First-principles data

Calculations on interstitial hydrogen (H_i) in ZrC (zirconium carbide) (Fm-3m, No. 225) (at 1 bar H2, assuming no compound formation) with PBEsol on rescaled r²SCAN geometries (remark: not checked against measurements) yield a base-10 logarithm of the solid solubility of hydrogen at 100 °C in atoms per matrix atom of -11.4, a base-10 logarithm of the solid solubility of hydrogen at 400 °C in atoms per matrix atom of -7.7 and a base-10 logarithm of the solid solubility of hydrogen at 800 °C in atoms per matrix atom of -6.0.